| compound | case | functional | remark | encounter complex energy relative to the infinitely separated molecule and glass [eV] |
|---|---|---|---|---|
| SiBCN glass (H atomic fraction 8%, model stoichiometry Si28B24N54C8H10) | reaction B-C + H2 → B-H + H-C of one molecule with one B-C bond, at one 1.57 Å bond picked as typical, with the attacked B bonded to 2 N and 1 C, and the leaving C to 2 B and 2 Si at angles of 108°, 113° and 114° to the bond | r²SCAN+rVV10 | not checked against measurements; the glass is a bond-switching model; this glass's gap and easiest reactions may be those of defects | 0.37 |
| Si-rich a-SiN:H with 13 at.% H (Si52N56H16 model) | reaction Si-H + HF → Si-F + H2 of one molecule with one Si-H bond, at one 1.49 Å bond picked for a low product, with the attacked Si bonded to 1 H and 3 N, and the leaving H to 1 Si | r²SCAN on r²SCAN+rVV10 geometries | not checked against measurements; the glass is a bond-switching model | -0.06 |